Computed values

| compound | space group | system | theory | remark | result |
|---|---|---|---|---|---|
| Cu$_4$RuCo | R$\bar{3}$m, No. 166 | - | DFT (PBEsol) | - | spin polarization near the Fermi level -66.62 %; maximum atom-resolved spin moment 1.416 Bohr magnetons |
| Mo4AlS8 | F-43m | at 4.5 GPa | WC | doubtful: the smearing may have much effect on the result | spin polarization near the Fermi level -7.43 %; maximum atom-resolved spin moment 0.100 Bohr magnetons |
| magnetite (Fe$_3$O$_4$) | Fd$\bar{3}$m, No. 227 | +1.6% biaxial (001) strain at constant perpendicular cell length | DFT (PBE) | doubtful: the average over energy may be far from the value at the Fermi level itself, and can even change the other way | spin polarization near the Fermi level -72.87 % |
| Sr2TiRuO6 | P4/mmm | at 4 GPa | DFT (PBE) | doubtful | spin polarization near the Fermi level 21.38 %; maximum atom-resolved spin moment 0.363 Bohr magnetons |